DFT results

compound & system & method & remark & d(Ti–Cl) at the transition state for the bond being cleaved [angstrom] & rigid-slab imaginary frequency at the first-order saddle point, given as a positive number [1/cm] & net Bader charge of the adsorbate at the transition state [e] & ΔZPE‡ (forward) [eV] \\
\hline
reaction Ti(CH3)Cl3* → Ti(CH3)Cl2* + Cl* on Al-terminated γ-TiAl(110) precovered with 17.5 Al per nm² & lateral cell area: 1.37 nm² & rev-vdW-DF2 & DFT didn't follow the whole path & 2.29 & 38 & -0.41 & -0.02 \\